DFT results

Formula	System	Method	Remark	Doping-induced shift of the lowest level of the split conduction band edge [eV]	Spectral weight of the lowest CBM-derived level [%]	Doping-induced shift of the second-lowest level of the split conduction band edge [eV]	Spectral weight (split conduction band edge, 2nd-lowest level) [%]
hexagonal AlN (P63mc) in which O substitutes for 1.39% of the N (dopant concentration 6.7×10²⁰ cm⁻³)	periodic dopants in charge state q = 0, undoped lattice parameters from r2SCAN, w/o SOC	HSE06 on r2SCAN geometries	not checked against measurements; its carriers are neither clearly free nor bound	-0.244	87	0.451	10